Simulation summary

With r²SCAN, we obtain for KPb5F11 (Amm2, orthorhombic) a formation energy of -2.55 eV per atom. With r²SCAN, we obtain for Ba2Mn2SnAs4 (Ibam, orthorhombic) a magnetic moment of 0.00 μB per atom. Calculations on Be2NCl (I-42d, tetragonal) with HSE06 yield a calculated least direct gap of 4.53 eV. Calculations on CsCo2ClF5 (Cc, monoclinic) with r²SCAN yield a spin polarisation of a current along its best direction of 97 %, a largest altermagnetic splitting of 0.43 eV, a mean altermagnetic splitting of 0.041 eV and a lead of the best altermagnetic order over the best other of 20.4 meV per magnetic atom. Calculations on tetragonal scheelite BiVO4 with r2SCAN+U yield a shear modulus of 47 GPa and a Young's modulus of 126 GPa. Calculations on Li2SrSnTe4 (I-42m) with r2SCAN+rVV10 yield a calculated band gap of 0.74 eV. Calculations on CdCr2O7 (R-3c, rhombohedral) with r2SCAN+U yield a formation energy of -1.59 eV per atom. Calculations on K4Sb2S7 (Fmm2, orthorhombic) with HSE06 yield a calculated least direct gap of 2.96 eV. With r²SCAN, we obtain for RuSe2 (P2_1/m, monoclinic) a formation energy of -0.41 eV per atom. Measurements on RuSe2 (Pa-3) find a formation enthalpy of -38.6 kcal/mol (298 K). Calculations on Cd5Ni2O8 (Immm) with r²SCAN yield a largest atomic moment of 1.64 μB, a magnetisation of 0.00 T and a lead of parallel spins over the best other order of -13 meV per magnetic atom. Calculations on K2NiBr6 (P6_3mc, hexagonal) with r2SCAN+rVV10 yield a magnetic moment of 0.00 μB per atom. Calculations on Ni8GaSi (P4/m, tetragonal) with r2SCAN+rVV10 yield a largest atomic moment of 0.39 μB, a magnetisation of 0.30 T, a size of the spin polarisation at Fermi level of 46 % and a lead of parallel spins over the best other order of 5.9 meV per magnetic atom.